Computed values

1. orthorhombic Ba$_3$SrSb$_4$O$_{14}$ (Amm2, #38): MACE-MPA-0 (machine-learned potential) (remark: doubtful: the cell and its end members may not have kept one structure) mixing energy relative to Sr$_2$Sb$_2$O$_7$ and Ba$_2$Sb$_2$O$_7$ in the Cmcm structure 3.721 meV/atom
2. orthorhombic BaSrSb$_2$O$_7$ (Amm2, #38): MACE-MPA-0 (machine-learned potential) (remark: doubtful: the cell and its end members may not have kept one structure) mixing energy relative to Sr$_2$Sb$_2$O$_7$ and Ba$_2$Sb$_2$O$_7$ in the Cmcm structure 6.086 meV/atom